First-principles data

r2SCAN + a Boltzmann size-effect model predicts that Pt2Mo-type VNi2 [Immm] ((101) top surface, current along [010], single crystal with fully diffuse surfaces) (remark: not checked against measurements; its bulk resistivity comes from a calculation that missed its lab check) has a thin-film resistivity at 295 K and 5 nm thickness of 21.8 μΩ·cm, a thin-film resistivity at 295 K and 10 nm thickness of 17.7 μΩ·cm and a thin-film resistivity at 295 K and 20 nm thickness of 15.6 μΩ·cm.

r2SCAN + a Boltzmann size-effect model predicts that Mo3B2 [P4/mbm] ((001) top surface, current along [100], single crystal with fully diffuse surfaces) (remark: not checked against measurements; its bulk resistivity comes from a calculation that missed its lab check) has a thin-film resistivity at 295 K and 5 nm thickness of 27.3 μΩ·cm, a thin-film resistivity at 295 K and 10 nm thickness of 22.8 μΩ·cm and a thin-film resistivity at 295 K and 20 nm thickness of 20.8 μΩ·cm.

PBEsol + a Boltzmann size-effect model gives ordered PtCd0.5Zn0.5 [P4/mmm, tetragonal] (averaged over orientations, single crystal with fully diffuse surfaces) (remark: not checked against measurements; its bulk resistivity comes from a calculation that missed its lab check) a thin-film resistivity at 295 K and 5 nm thickness of 12.8 μΩ·cm, a thin-film resistivity at 295 K and 10 nm thickness of 8.49 μΩ·cm, a thin-film resistivity at 295 K and 20 nm thickness of 6.05 μΩ·cm and a thin-film resistivity at 295 K and 50 nm thickness of 4.40 μΩ·cm.

r2SCAN + a Boltzmann size-effect model gives RuSb [Pnma] ((110) top surface, current in that plane and perpendicular to [001], single crystal with fully diffuse surfaces) (remark: not checked against measurements; its bulk resistivity comes from a calculation that missed its lab check) a thin-film resistivity at 295 K and 5 nm thickness of 95.9 μΩ·cm, a thin-film resistivity at 295 K and 10 nm thickness of 86.6 μΩ·cm and a thin-film resistivity at 295 K and 20 nm thickness of 82.2 μΩ·cm.

r2SCAN + a Boltzmann size-effect model predicts that CaCu4In [F-43m] ((001) top surface, current along [110], single crystal with fully diffuse surfaces) (remark: not checked against measurements; its bulk resistivity comes from a calculation that missed its lab check) has a thin-film resistivity at 295 K and 5 nm thickness of 22.2 μΩ·cm, a thin-film resistivity at 295 K and 10 nm thickness of 18.7 μΩ·cm and a thin-film resistivity at 295 K and 20 nm thickness of 16.6 μΩ·cm.

r2SCAN + a Boltzmann size-effect model predicts that LaCu2 [P6/mmm, hexagonal] ((0001) top surface, current along [11-20], single crystal with fully diffuse surfaces) (remark: not checked against measurements; its bulk resistivity comes from a calculation that missed its lab check) has a thin-film resistivity at 295 K and 5 nm thickness of 22.1 μΩ·cm, a thin-film resistivity at 295 K and 10 nm thickness of 19.3 μΩ·cm and a thin-film resistivity at 295 K and 20 nm thickness of 17.9 μΩ·cm.

r2SCAN + a Boltzmann size-effect model predicts that Ti3SiC2 [P63/mmc, hexagonal] ((11-20) top surface, current along [1-100], single crystal with fully diffuse surfaces) (remark: not checked against measurements; its bulk resistivity comes from a calculation that missed its lab check) has a thin-film resistivity at 295 K and 5 nm thickness of 32.6 μΩ·cm, a thin-film resistivity at 295 K and 10 nm thickness of 25.3 μΩ·cm and a thin-film resistivity at 295 K and 20 nm thickness of 21.2 μΩ·cm.

r2SCAN + a Boltzmann size-effect model gives Ru2B3 [P63/mmc] ((11-20) top surface, current in that plane and perpendicular to [1-100], single crystal with fully diffuse surfaces) (remark: not checked against measurements; its bulk resistivity comes from a calculation that missed its lab check) a thin-film resistivity at 295 K and 5 nm thickness of 15.7 μΩ·cm, a thin-film resistivity at 295 K and 10 nm thickness of 12.2 μΩ·cm and a thin-film resistivity at 295 K and 20 nm thickness of 10.2 μΩ·cm.

r2SCAN + a Boltzmann size-effect model predicts that CrB-type HfAl ((011) top surface, current along [100], single crystal with fully diffuse surfaces) (remark: not checked against measurements; its bulk resistivity comes from a calculation that missed its lab check) has a thin-film resistivity at 295 K and 5 nm thickness of 18.2 μΩ·cm, a thin-film resistivity at 295 K and 10 nm thickness of 16.0 μΩ·cm and a thin-film resistivity at 295 K and 20 nm thickness of 15.0 μΩ·cm.

r2SCAN + a Boltzmann size-effect model predicts that FeB-type TiSi [Pnma] ((011) top surface, current along [01-1], single crystal with fully diffuse surfaces) (remark: not checked against measurements; its bulk resistivity comes from a calculation that missed its lab check) has a thin-film resistivity at 295 K and 5 nm thickness of 50.9 μΩ·cm, a thin-film resistivity at 295 K and 10 nm thickness of 36.2 μΩ·cm and a thin-film resistivity at 295 K and 20 nm thickness of 28.2 μΩ·cm.

r2SCAN + a Boltzmann size-effect model predicts that LaPt [Cmcm, orthorhombic] ((001) top surface, current along [100], single crystal with fully diffuse surfaces) (remark: not checked against measurements; its bulk resistivity comes from a calculation that missed its lab check) has a thin-film resistivity at 295 K and 5 nm thickness of 29.9 μΩ·cm, a thin-film resistivity at 295 K and 10 nm thickness of 24.4 μΩ·cm and a thin-film resistivity at 295 K and 20 nm thickness of 21.7 μΩ·cm.

r2SCAN + a Boltzmann size-effect model predicts that Mg2Ni3P [R-3m, rhombohedral] ((10-11) top surface, current along [01-1-1], single crystal with fully diffuse surfaces) (remark: not checked against measurements; its bulk resistivity comes from a calculation that missed its lab check) has a thin-film resistivity at 295 K and 5 nm thickness of 22.8 μΩ·cm, a thin-film resistivity at 295 K and 10 nm thickness of 19.3 μΩ·cm and a thin-film resistivity at 295 K and 20 nm thickness of 17.4 μΩ·cm.

r2SCAN + a Boltzmann size-effect model gives rock-salt SnAs [Fm-3m] ((111) top surface, current along [10-1], single crystal with fully diffuse surfaces) (remark: not checked against measurements; its bulk resistivity comes from a calculation that missed its lab check; the phonons aren't converged) a thin-film resistivity at 295 K and 5 nm thickness of 22.7 μΩ·cm, a thin-film resistivity at 295 K and 10 nm thickness of 15.8 μΩ·cm and a thin-film resistivity at 295 K and 20 nm thickness of 12.4 μΩ·cm.

r2SCAN + a Boltzmann size-effect model predicts that δ-Pd2Al3 [P-3m1, trigonal] ((10-11) top surface, current in that plane and perpendicular to [-12-10], single crystal with fully diffuse surfaces) (remark: not checked against measurements; its bulk resistivity comes from a calculation that missed its lab check) has a thin-film resistivity at 295 K and 5 nm thickness of 27.4 μΩ·cm, a thin-film resistivity at 295 K and 10 nm thickness of 18.0 μΩ·cm and a thin-film resistivity at 295 K and 20 nm thickness of 12.7 μΩ·cm.

r2SCAN + a Boltzmann size-effect model predicts that TiPt8 [I4/mmm, tetragonal] (averaged over orientations, single crystal with fully diffuse surfaces) (remark: not checked against measurements; its bulk resistivity comes from a calculation that missed its lab check) has a thin-film resistivity at 295 K and 5 nm thickness of 20.5 μΩ·cm, a thin-film resistivity at 295 K and 10 nm thickness of 16.5 μΩ·cm, a thin-film resistivity at 295 K and 20 nm thickness of 14.3 μΩ·cm and a thin-film resistivity at 295 K and 50 nm thickness of 13.0 μΩ·cm.

r2SCAN + a Boltzmann size-effect model gives epsilon1-Cu3Ge [Pmmn, orthorhombic] ((100) top surface, current in that plane and perpendicular to [001], single crystal with fully diffuse surfaces, with the a axis shorter than b) (remark: not checked against measurements; its bulk resistivity comes from a calculation that missed its lab check) a thin-film resistivity at 295 K and 5 nm thickness of 15.0 μΩ·cm, a thin-film resistivity at 295 K and 10 nm thickness of 11.6 μΩ·cm and a thin-film resistivity at 295 K and 20 nm thickness of 9.61 μΩ·cm.